Simulation summary

HSE06 predicts that a magnesium-for-zirconium substitution (Mg<sub>Zr</sub>) in t-ZrO<sub>2</sub> (remark: this charge state isn't settled) has a distance from the Mg atom to its nearest neighbour, O (charge +2) of 1.92 Å and a displacement of the Mg atom from the lattice site (charge +2) of 0.57 Å.